Task: estimate the optB88-vdW//rev-vdW-DF2 result for the reaction Ir(cod)(Cp)* → Ir(cyclo[CCHCHCHCH])(cod)* + H* on Ir(211) precovered with 7.7 CO per nm² (1.82 nm² cell, cod: 1,5-cyclooctadiene) (remark: the same calculation in rev-vdW-DF2 missed its lab check on clean surfaces' barriers; the saddle has no imaginary mode on a rigid slab; the barrier may be too low, as DFT didn't follow the whole path; the clean surface was searched harder than the layer; it binds differently on the clean surface; the clean surface's value is doubtful).
Answer: transition-state destabilisation relative to the clean surface, both energies referenced to the gas (positive = less stable) 1.64 eV

Q: What does optB88-vdW//rev-vdW-DF2 give for the reaction Cu(hfac)(cod)* → Cu(cyclo[CCH2CH2CHCHCH2CH2CH])(hfac)* + H* on Al-terminated θ-CuAl2(001) precovered with 3.8 C2H5 per nm² (1.83 nm² cell, cod: 1,5-cyclooctadiene, hfac: hexafluoroacetylacetonate) (remark: the same calculation in rev-vdW-DF2 missed its lab check on clean surfaces' barriers; the barrier may be too high, as the path starts above the reactants' lowest state; the surface itself rearranges; the layer rearranges into a higher form than its reference, and a lower one may exist; the clean surface was searched harder than the layer; it binds differently on the clean surface)?
A: The transition-state destabilisation relative to the clean surface, both energies referenced to the gas (positive = less stable) is 0.54 eV.

Q: What does r²SCAN+rVV10//rev-vdW-DF2 give for the (CH3)2NNH2* → CH3N(CH2)NH2* + H* step on an Ru(0001) slab with 1.9 chd per nm² already adsorbed (1.59 nm² cell, chd: 1,3-cyclohexadiene) (remark: the same calculation in rev-vdW-DF2 missed its lab check on clean surfaces' barriers; the clean surface's cell may differ in width)?
A: The transition-state destabilisation relative to the clean surface, both energies referenced to the gas (positive = less stable) is 0.72 eV.

Task: estimate the RPBE//rev-vdW-DF2 result for bond cleavage in SiH$_3$N(CH$_3$)$_2$* giving SiH$_2$N(CH$_3$)$_2$* + H* on Si-terminated C54-TiSi$_2$(111) after preadsorption of 13.2 F atoms nm⁻² (supercell area of 1.36 nm²) (remark: the layer has a lower arrangement that the search missed; the barrier may be too high, as the path starts above the reactants' lowest state; the surface itself rearranges; counts from the reactant's rearranged layer; the top may be too high, as its layer is in a higher form than the reactant's; the search may have missed a lower arrangement of the layer; may include a further rebuilding of the surface; the layer is metastable; the clean surface's value is doubtful).
Answer: transition-state destabilisation relative to the clean surface, both energies referenced to the gas (positive = less stable) 0.78 eV

Task: estimate the r²SCAN+rVV10//rev-vdW-DF2 result for the reaction of adsorbed MoOCl$_3$ with adsorbed Al to give adsorbed MoOCl$_2$ and adsorbed AlCl on Mo(110) pre-covered with 14.3 Al atoms per nm² (supercell area of 1.12 nm²) (remark: the same calculation in rev-vdW-DF2 missed its lab check on clean surfaces' barriers; the clean surface's value is doubtful).
Answer: transition-state destabilisation relative to the clean surface, both energies referenced to the gas (positive = less stable) 2.55 eV

Q: What does r²SCAN+rVV10//rev-vdW-DF2 give for the reaction O2* → 2 O* on Rh(211) precovered with 1.7 acac per nm² (1.78 nm² cell, acac: acetylacetonate) (remark: the same calculation in rev-vdW-DF2 missed its lab check on clean surfaces' barriers; the slab's lower magnetic state isn't used; the clean surface's value is doubtful; the clean surface's cell may differ in width)?
A: The transition-state destabilisation relative to the clean surface, both energies referenced to the gas (positive = less stable) is -0.10 eV.

Task: estimate the RPBE//rev-vdW-DF2 result for the decomposition of SiH$_2$I$_2$* to SiH$_2$I* + I* on the Co/Si termination of CoSi(100) in the presence of preadsorbed cobalt (20.5 atoms/nm²) (supercell area of 1.17 nm²) (remark: it binds differently on the clean surface; further bonds break past the saddle).
Answer: transition-state destabilisation relative to the clean surface, both energies referenced to the gas (positive = less stable) 1.18 eV

Q: What does RPBE//rev-vdW-DF2 give for Cl loss from Si$_2$Cl$_6$* to give SiCl$_2$SiCl$_3$* and Cl* on the Si-terminated (110) facet of Mo$_3$Si already carrying 5.9 Br adatoms per nm² (supercell area of 1.35 nm²) (remark: DFT didn't follow the whole path; it binds differently on the clean surface; the clean surface's value is doubtful)?
A: The transition-state destabilisation relative to the clean surface, both energies referenced to the gas (positive = less stable) is 1.57 eV.

Q: What does rev-vdW-DF2 give for the reaction Si2Cl6* → 2 SiCl3* on Si-terminated CoSi2(111) precovered with 3.6 CO per nm² (1.12 nm² cell) (remark: this method missed its lab check on clean surfaces' barriers; only an estimate, as no saddle converged; the clean surface's value is doubtful)?
A: The transition-state destabilisation relative to the clean surface, both energies referenced to the gas (positive = less stable) is -0.70 eV.

Q: What does rev-vdW-DF2 give for bond cleavage in MoCl$_5$* forming MoCl$_4$* + Cl* on Si-terminated tetragonal MoSi$_2$(112) after preadsorption of 6.5 Cl atoms nm⁻² (supercell area of 1.24 nm²) (remark: this method missed its lab check on clean surfaces' barriers; the barrier may be far too high, as the path may not begin at the reactant's lowest pose; the saddle has no imaginary mode on a rigid slab; the surface itself rearranges; the layer rearranges into a higher form than its reference, and a lower one may exist; may include a further rebuilding of the surface; the saddle is mainly another motion than the bond's breaking; it binds differently on the clean surface; further bonds break past the saddle)?
A: The transition-state destabilisation relative to the clean surface, both energies referenced to the gas (positive = less stable) is 3.81 eV.

Q: What does optB88-vdW//rev-vdW-DF2 give for the reaction Al(CH3)2Cl* → Al(CH3)2* + Cl* on Al/Rh-terminated RhAl(110) precovered with 11.9 F per nm² (1.01 nm² cell) (remark: the same calculation in rev-vdW-DF2 missed its lab check on clean surfaces' barriers; the layer has a lower arrangement that the search missed; the surface itself rearranges; may include a further rebuilding of the surface; it binds differently on the clean surface)?
A: The transition-state destabilisation relative to the clean surface, both energies referenced to the gas (positive = less stable) is -0.22 eV.

Task: estimate the r²SCAN+rVV10//rev-vdW-DF2 result for the reaction N(CH3)2* → CH3NCH2* + H* on Si-terminated NbSi2(10-12) precovered with 5.9 N per nm² (1.53 nm² cell) (remark: the same calculation in rev-vdW-DF2 missed its lab check on clean surfaces' barriers; the layer has a lower arrangement that the search missed; the surface itself rearranges; the barrier may be too low, as DFT didn't follow the whole path).
Answer: transition-state destabilisation relative to the clean surface, both energies referenced to the gas (positive = less stable) -0.10 eV

Q: What does r²SCAN+rVV10//rev-vdW-DF2 give for the reaction Ti(N(CH3)2)2Cl2* → Ti(N(CH3)2)2Cl* + Cl* on Al-terminated γ-TiAl(110) precovered with 7.3 CH3 per nm² (supercell area of 1.37 nm²) (remark: the same calculation in rev-vdW-DF2 missed its lab check on clean surfaces' barriers; the barrier may be far too high, as the path may not begin at the reactant's lowest pose; the surface itself rearranges; counts from the reactant's rearranged layer; the slab's lower magnetic state isn't used; it binds differently on the clean surface)?
A: The transition-state destabilisation relative to the clean surface, both energies referenced to the gas (positive = less stable) is 1.85 eV.

Q: What does RPBE//rev-vdW-DF2 give for Ni(CH$_2$CHCH$_2$)$_2$* → Ni(CH$_2$CHCH$_2$)(CH$_2$CCH$_2$)* + H* on δ-Ni$_2$Si(100) (b < a < c), Ni-terminated, 13.4 Si nm⁻² precoverage (supercell area of 1.05 nm²) (remark: the barrier may be far too high, as the path may not begin at the reactant's lowest pose; the surface itself rearranges; the clean surface was searched harder than the layer; DFT didn't follow the whole path; it binds differently on the clean surface)?
A: The transition-state destabilisation relative to the clean surface, both energies referenced to the gas (positive = less stable) is 0.49 eV.

Task: estimate the r²SCAN+rVV10//rev-vdW-DF2 result for the reaction IrF* → Ir* + F* on Si-terminated IrSi(011) (axes b < a < c) precovered with 5.1 F per nm² (1.57 nm² cell) (remark: the same calculation in rev-vdW-DF2 missed its lab check on clean surfaces' barriers; the surface itself rearranges; the clean surface's value is doubtful).
Answer: transition-state destabilisation relative to the clean surface, both energies referenced to the gas (positive = less stable) 0.48 eV

Task: estimate the RPBE//rev-vdW-DF2 result for the reaction NiCp2* → Ni(cyclo[CCHCHCHCH])(Cp)* + H* on Ni/Si-terminated NiSi(111) precovered with 3.9 I per nm² (1.54 nm² cell).
Answer: transition-state destabilisation relative to the clean surface, both energies referenced to the gas (positive = less stable) 0.92 eV

Task: estimate the rev-vdW-DF2 result for the reaction W(CH$_3$)$_6$* → W(CH$_2$)(CH$_3$)$_5$* + H* on Si-terminated tetragonal WSi$_2$(112) precovered with 3.2 N(CH$_3$)$_2$ per nm² (supercell area of 1.24 nm²) (remark: this method missed its lab check on clean surfaces' barriers; the clean surface's value is doubtful).
Answer: transition-state destabilisation relative to the clean surface, both energies referenced to the gas (positive = less stable) 0.75 eV

Task: estimate the optB88-vdW//rev-vdW-DF2 result for the reaction NiCp(NO)* → Ni(NO)* + (Cp)* on Al/Ni-terminated NiAl(110) precovered with 10.7 H per nm² (supercell area of 0.94 nm²) (remark: the same calculation in rev-vdW-DF2 missed its lab check on clean surfaces' barriers; the barrier may be too high, as the path starts above the reactants' lowest state; the saddle has no imaginary mode on a rigid slab; the layer rearranges into a higher form than its reference, and a lower one may exist; the clean surface was searched harder than the layer).
Answer: transition-state destabilisation relative to the clean surface, both energies referenced to the gas (positive = less stable) 1.81 eV

Task: estimate the r²SCAN+rVV10//rev-vdW-DF2 result for the reaction cyclo[CCHCHCHCH]* → cyclo[CCCHCHCH]* + H* on Si-terminated PtSi(011) (axes b < a < c) precovered with 12.7 Pt per nm² (1.58 nm² cell) (remark: the same calculation in rev-vdW-DF2 missed its lab check on clean surfaces' barriers; the layer has a lower arrangement that the search missed; the surface itself rearranges; counts from the reactant's rearranged layer; the top may be too high, as its layer is in a higher form than the reactant's; the layer is metastable).
Answer: transition-state destabilisation relative to the clean surface, both energies referenced to the gas (positive = less stable) -0.35 eV

Q: What does r²SCAN+rVV10//rev-vdW-DF2 give for the reaction SiH3Cl* → SiH2Cl* + H* on Si-terminated MnP-type RhSi(011) (axes b < a < c) precovered with 4.4 PF3 per nm² (supercell area of 1.58 nm²) (remark: the same calculation in rev-vdW-DF2 missed its lab check on clean surfaces' barriers; it binds differently on the clean surface; the top lies below the separated reactants or products)?
A: The transition-state destabilisation relative to the clean surface, both energies referenced to the gas (positive = less stable) is 0.12 eV.

Q: What does rev-vdW-DF2 give for the reaction Si3H8* → SiH3SiH2* + SiH3* on Ru/Si-terminated CsCl-type RuSi(110) precovered with 7.2 Cl per nm² (supercell area of 0.97 nm²) (remark: this method missed its lab check on clean surfaces' barriers; the surface itself rearranges; the layer rearranges into a higher form than its reference, and a lower one may exist; the clean surface was searched harder than the layer; only an estimate, as no saddle converged)?
A: The transition-state destabilisation relative to the clean surface, both energies referenced to the gas (positive = less stable) is 1.19 eV.

Task: estimate the rev-vdW-DF2 result for the decomposition of surface-bound TaBr$_5$ to surface-bound TaBr$_4$ and Br on Al-terminated Al$_3$Ta(110) bearing an Br precoverage of 7.2 per nm² (supercell area of 1.4 nm²) (remark: this method missed its lab check on clean surfaces' barriers; the layer has a lower arrangement that the search missed; the surface itself rearranges; the layer rearranges into a higher form than its reference, and a lower one may exist; may include a further rebuilding of the surface; only an estimate, as no saddle converged; it binds differently on the clean surface).
Answer: transition-state destabilisation relative to the clean surface, both energies referenced to the gas (positive = less stable) 2.70 eV

Task: estimate the RPBE//rev-vdW-DF2 result for the SiHI$_2$–H bond-breaking step SiH$_2$I$_2$* → SiHI$_2$* + H* on Si-terminated NiSi$_2$(111) with 1.7 PF$_3$ nm⁻² preadsorbed (supercell area of 1.15 nm²) (remark: it binds differently on the clean surface).
Answer: transition-state destabilisation relative to the clean surface, both energies referenced to the gas (positive = less stable) -0.05 eV